DFT-PBEsol predicts that BaAg₄Sb₂ (R3̄m) has a density of electronic states g(E) within roughly 0.4 eV on either side of the Fermi level of 0.195 states/eV per atom.
DFT-PBEsol gives substitutional bismuth on the tin site (Bi_Sn) (site 2 of 2) in MgZnSn₂O₆ (R3) (1 in 8) a total magnetic moment per cell of 0.924 Bohr magnetons and a maximum local spin moment of 0.144 Bohr magnetons.
hybrid DFT (HSE06) predicts that KLaHfTiO₆ (F4̄3m) (remark: doubtful: it includes the strain energy of another functional's geometry) has an energy of mixing ΔE_mix (reference states: KLaTi₂O₆ and KLaHf₂O₆, both in space group Fm3̄m) of 1.523 meV/atom.
DFT-PBE gives CoFe (C2/m) an a of 8.980 Å, a b-axis lattice constant of 2.829 Å, a lattice parameter c of 5.745 Å, a mass density of 8.276 g/cm^3, a mean nearest-neighbour distance of 2.448 Å and a conventional unit cell angle β of 108.8 degrees. In experiments on CoFe (wairauite, Pm-3m), the density is 8.2 g/cm³.
DFT-PBEsol predicts that a neutral germanium monovacancy (V_Ge) (next to 1 Mo, 5 Si and 4 W) in WMoGe₂Si₂ (P4mm) (24-atom cell, from the pure elements) has an energy of formation of 2.42 eV.
DFT-PBEsol predicts that the (112̄0) face of PdPtTe₂ (R3m) (4.0 Å film) has a mean nearest-neighbour distance of 2.548 Å, an extent of the slab's atomic coordinates along the surface normal of 3.806 Å and a minimum atomic pair distance r_min of 2.522 Å.
DFT-PBE gives a film, in (100) orientation, of titanium(IV) oxide (about 12 Å thick) an E_vac − E_VBM of 6.03 eV.
DFT-PBE gives the (110) face of MgEu (Pm3̄m) (11.3 Å film) a mean nearest-neighbour distance of 3.386 Å, an extent of the slab's atomic coordinates along the surface normal of 8.479 Å and a minimum atomic pair distance r_min of 3.357 Å.
DFT (r2SCAN) predicts that Hf substituting for Ti in beta-Ti3Au (Pm-3n) (16.7% Hf) has an a of 5.152 Å, a mean distance between the dopant and its 14 nearest neighbours of 3.001 Å and a relative change in volume per atom of 3.804 %.
hybrid DFT (HSE06) gives the (010) face of Ga₂AlNAs₂ (Imm2) (5.7 Å film) (remark: doubtful: the run may have ended in a false, metastable or unconverged electronic or spin state) an electron work function of 4.43 eV.
DFT-PBEsol gives the (112̄0) face of ordered Mg₀.₂₅Zn₀.₇₅O (P3m1) (8.1 Å film) an E_vac − E_VBM of 5.87 eV.
DFT (r2SCAN) gives a neutral cadmium monovacancy (V_Cd) in MgCd₂ZnS₂O₂ (Amm2) (32-atom cell, from the pure elements) an energy of formation of 5.22 eV.
PBEsol+U gives the (010) surface of NaCoF4 (Cmmm) (7.1 Å film) an E_vac − E_VBM of 8.62 eV.
r2SCAN+rVV10 gives the (001) face of bcc elemental iron (Im3̄m) (4.2 Å film) a density of electronic states g(E) within roughly 0.2 eV on either side of the Fermi level of 0.981 states/eV per atom, a spin polarization near the Fermi level of -63.59 % and a maximum local spin moment of 3.149 Bohr magnetons.
DFT-PBEsol gives the (001) surface of MnGa (P213) (9.4 Å film) an E_surf of 1.57 J m-2.
PBE+D3(BJ) predicts that InGaP2 (Pmn21) has a mean atomic volume of 22.9 Å3/atom.
DFT (LDA) gives W₂MoS₃Se₃ (Cm) (remark: doubtful) a CBM effective mass of 0.53 m_0.
DFT-PBEsol predicts that the (001) face of B20 nickel monosilicide (P2₁3) (4.5 Å film) has an electron work function of 4.80 eV. When NiSi (Pnma) is measured, the work function is 4.82 eV.
PBE+D3(BJ) gives a freestanding sheet of Hf₂SSe₂Te (Cm) (1 layer) (remark: doubtful: differences from other cells or methods may come from unequal k-meshes, smearings or other settings) a density of electronic states g(E) within roughly 0.2 eV on either side of the Fermi level of 0.100 states/eV per atom.
DFT (r2SCAN) predicts that ScSi₂TaO₈ (I4̄m2) has a computed widest band gap in the vicinity of the Fermi level of 4.125 eV and a computed highest occupied to lowest unoccupied eigenvalue gap of 4.125 eV.
HSE06@PBE gives a freestanding sheet of BiSb₃Se₄Te₂ (Pm) (2 layers) a conduction band minimum below the vacuum level of 4.54 eV.
r2SCAN+rVV10 predicts that a neutral Se vacancy (next to 3 Ti) in TiPtSe4 (P-3m1) (24-atom cell) has a density of electronic states g(E) within roughly 0.4 eV on either side of the Fermi level of 0.393 states/eV per atom.
DFT-PBEsol predicts that the (001) face of Co₂Pd (Immm) (11.9 Å film) has a computed VBM–CBM gap of 0.00 eV.
PET-MAD-S 1.6 (machine-learned potential) gives AgCuIn₄ (I422) an elastic stiffness coefficient c44 of 7.95 GPa.